Simulation summary

* tetragonal In3MgSr (I-4m2): PET-MAD-S 1.6 (machine-learned potential) formation energy per atom -0.44 eV per atom
* cubic Al2Y6O (Fm-3m): WC (remark: doubtful: it includes the strain energy of another functional's geometry) formation energy per atom -0.90 eV per atom
* hexagonal Al3Ir2Sc (P6/mmm): hybrid DFT (HSE06) (remark: doubtful: it includes the strain energy of another functional's geometry) formation energy per atom -0.92 eV per atom
* monoclinic Cd2OS (Cm): SevenNet-l3i5 (machine-learned potential) formation energy per atom -0.79 eV per atom
* monoclinic ordered In0.5Ga0.5Br3 (C2): optB86b-vdW (remark: doubtful: it includes the strain energy of another functional's geometry) formation energy per atom -1.07 eV per atom
* rhombohedral ordered In0.5Ga2.5BP4 (R3m): MACE-MPA-0 (machine-learned potential) formation energy per atom -0.16 eV per atom
* Ti3GaB (Cmcm): optB88-vdW (remark: doubtful: it includes the strain energy of another functional's geometry) formation energy per atom -0.45 eV per atom
* NbIrZn (P-62m): SG4 formation energy per atom -0.41 eV per atom